Simulation summary

| compound | symmetry | system | functional | remark | formation energy E_f [eV] |
|---|---|---|---|---|---|
| Cd5ZnS2Se4 | P3m1 | neutral Zn interstitial, 36-atom cell, from the pure elements | DFT (r2SCAN) | - | 1.99 |
| Na₂BaS₂ | P3̄m1, no. 164 | neutral S vacancy, pure-element reservoirs, 30-atom supercell | PET-OMat-S (machine-learned potential) | - | 4.27 |
| Si₄C₃Ge | P4̄m2, no. 115 | neutral interstitial F atom, pure-element reservoirs, 32-atom supercell | PET-MAD-S 1.6 (machine-learned potential) | - | -1.19 |
| MgCdTe₂ | P3m1, no. 156 | neutral Cd vacancy, pure-element reservoirs, 36-atom supercell | MACE-MPA-0+D3(BJ) (machine-learned potential) | - | 1.56 |
| Si₂CGe | P4̄m2, no. 115 | neutral Si antisite on the C site, pure-element reservoirs, 32-atom supercell | DFT (PBEsol) | - | -0.49 |
| Nb₂TaN₃ | P6̄m2, no. 187 | neutral interstitial O atom, 24-atom supercell at +1.5% equibiaxial strain parallel to (0001), pure elements as reservoirs | DFT (r2SCAN) | doubtful: it includes the strain energy of another functional's geometry | 0.30 |
| SnCu₃ | P6₃/mmc, no. 194 | neutral Cu vacancy, 24-atom simulation cell, Cu-rich chemical potentials | DFT (LDA) | doubtful: it includes the strain energy of another functional's geometry | 0.56 |
| MgCdS₂ | P3m1, no. 156 | neutral interstitial O atom, pure-element reservoirs, 36-atom supercell | PBE+D3(BJ) | doubtful: it includes the strain energy of another functional's geometry | -0.86 |
| Re₃WB₈ | Cm, no. 8 | neutral B vacancy (site 4 of 4), pure-element reservoirs, 24-atom supercell | MACE-MPA-0 (machine-learned potential) | - | 2.36 |
| HfWTi2O8 | Cmm2 | neutral Ti vacancy (site 2 of 2), 24-atom cell, from the pure elements | DFT (r2SCAN) | - | 4.06 |
| Ta8C5 | R-3m | neutral Ta vacancy (3-fold site), 26-atom cell, Ta-rich | LAK | doubtful: it includes the strain energy of another functional's geometry | 2.71 |
| L12 SnMg₃ | - | neutral Mg antisite on the Sn site, 32-atom simulation cell, Sn-rich chemical potentials | DFT (PBEsol) | doubtful | 0.95 |